Simulation summary

Task: estimate the dielectric-dependent r2SCAN hybrid on r2SCAN geometries result for Sc_Ga at an (a+c)-type threading mixed dislocation in GaN (gallium mononitride) (P6₃mc, No. 186) (1/3⟨11-23⟩(11̄00) slip system, dislocation line along [0001], lowest-energy core configuration found, 1 defect per 10.4 Å of dislocation length) (remark: the same calculation in r2SCAN missed its lab check in Si; may not be converged with the cell's size).
Answer: binding energy to the dislocation (positive if they attract, charge 0) 1.40 eV

Task: estimate the HSE06-D3(BJ)//r2SCAN+rVV10 result for the reaction N-H* + V(NMe2)4 → N-V(NMe2)3* + HNMe2 (first ligand exchange) on β-Si₃N₄(0001) terminated with 6.0 NH₂ and 6.0 NH groups per nm² (1.50 nm² surface cell) (remark: r2SCAN+rVV10 missed its lab check on barriers; includes a rearrangement after desorption).
Answer: overall barrier (largest rise from any state to a later one, desorption included) 1.45 eV